[transition-state theory on r²SCAN+rVV10] single Au atom adsorbed on Ru(0001) at a biaxial strain of −3% (remark: not checked against measurements; only a scale, as the barrier is under 3 kT): site-to-site jump frequency per path along the easiest direction at 250 °C = 1.1e+11 s⁻¹, site-to-site jump frequency per path along the easiest direction at 400 °C = 1.8e+11 s⁻¹